First-principles data

the reaction Cu(P(CH3)3)(acac)(g) + 7/2 O3(g) → Cu(s) + CH3C(O)CHCO(g) + P(CH3)3(g) + CO2(g) + 7/2 O2(g) + 3/2 H2O(g), acac: acetylacetonate
functional: optB88-vdW//rev-vdW-DF2
remark: this method missed its lab check, putting depositions too far uphill
electronic reaction energy: -10.56 eV
reaction free energy with each gas at 1 bar (200 °C): -13.14 eV
reaction free energy with each gas at 1 bar (300 °C): -13.66 eV
reaction free energy with each gas at 1 bar (400 °C): -14.17 eV

the reaction Ir(hfac)(CO)2(g) + 8 O3(g) + 5/2 H2(g) → Ir(s) + 5 CO2(g) + 2 CO(g) + 8 O2(g) + 6 HF(g), hfac: hexafluoroacetylacetonate
functional: optB88-vdW//rev-vdW-DF2
remark: this method missed its lab check, putting depositions too far uphill
electronic reaction energy: -28.98 eV
reaction free energy with each gas at 1 bar (200 °C): -35.60 eV
reaction free energy with each gas at 1 bar (300 °C): -37.02 eV
reaction free energy with each gas at 1 bar (400 °C): -38.42 eV

the reaction TiF4(g) + 3/2 Si2H6(g) → TiSi2(s) + SiF4(g) + 9/2 H2(g)
functional: rev-vdW-DF2
remark: this method missed its lab check, putting depositions too far uphill
electronic reaction energy: -1.70 eV
reaction free energy with each gas at 1 bar (200 °C): -3.03 eV
reaction free energy with each gas at 1 bar (300 °C): -3.28 eV
reaction free energy with each gas at 1 bar (400 °C): -3.53 eV

reaction 2 Ni(CH2CHCH2)Cp(g) + 6 Al(CH3)2Cl(g) → Ni2Al3(s) + 3 Al(CH3)Cl2(g) + 7 C2H2(g) + 11 CH3(g)
functional: optB88-vdW//rev-vdW-DF2
remark: this method missed its lab check, putting depositions too far uphill
electronic reaction energy: 29.79 eV
reaction free energy with each gas at 1 bar (200 °C): 19.16 eV
reaction free energy with each gas at 1 bar (300 °C): 17.27 eV
reaction free energy with each gas at 1 bar (400 °C): 15.38 eV

reaction Sc(acac)3(g) + 1/3 Si3H8(g) → ScSi(s) + 9/4 CH3C(O)CHCCH2(g) + 15/4 CO(g) + 61/12 H2(g), acac: acetylacetonate
functional: RPBE//rev-vdW-DF2
remark: this method missed its lab check, putting depositions too far uphill
electronic reaction energy: 12.93 eV
reaction free energy with each gas at 1 bar (200 °C): 4.75 eV
reaction free energy with each gas at 1 bar (300 °C): 3.31 eV
reaction free energy with each gas at 1 bar (400 °C): 1.88 eV

WBr5(g) + 5/3 (CH3)2NNH2(g) = W(s) + 5/3 CH3NCH2(g) + 5/6 N2(g) + 5 HBr(g)
functional: RPBE//rev-vdW-DF2
remark: this method missed its lab check, putting depositions too far uphill
electronic reaction energy: 1.11 eV
reaction free energy with each gas at 1 bar (200 °C): -2.90 eV
reaction free energy with each gas at 1 bar (300 °C): -3.58 eV
reaction free energy with each gas at 1 bar (400 °C): -4.26 eV

the reaction NiCp2(g) + CH3CH(CH3)OH(g) → Ni(s) + 2 CpH(g) + CH3C(CH3)O(g)
functional: r2SCAN+rVV10//rev-vdW-DF2
remark: this method missed its lab check, putting depositions too far uphill
electronic reaction energy: 0.32 eV
reaction free energy with each gas at 1 bar (200 °C): -0.61 eV
reaction free energy with each gas at 1 bar (300 °C): -0.78 eV
reaction free energy with each gas at 1 bar (400 °C): -0.94 eV

the reaction Ru(acac)3(g) + 15/2 O2(g) → Ru(s) + 6 CO2(g) + 9 CO(g) + 21/2 H2(g), acac: acetylacetonate
functional: r2SCAN+rVV10//rev-vdW-DF2
remark: this method missed its lab check, putting depositions too far uphill
electronic reaction energy: -14.60 eV
reaction free energy with each gas at 1 bar (200 °C): -28.14 eV
reaction free energy with each gas at 1 bar (300 °C): -30.45 eV
reaction free energy with each gas at 1 bar (400 °C): -32.78 eV